First-principles data

Within B3LYP-D4/C-PCM, the aqueous cleavage of the Sn-O bond of Sn(OH)3-OZn(OH)(H2O)2 (a cluster model of an oxide of In, Ga, Zn or Sn, such as IGZO or ITO) by OH⁻ (3 further explicit waters, etchant at 1 mol/L, hydrolysis) (remark: this method missed its lab check; the metal has fewer neighbors than in many solids, so may react far more easily than its film; the metal may hold too few waters; ωB97M-V's barriers on metals are below measured ones; forms with a further bridge, which can be much lower, were left out) is found to have a Gibbs free energy at 25 °C of the upper point relative to the lower point (points taken from the ωB97M-V barrier) of 49.7 kJ/mol.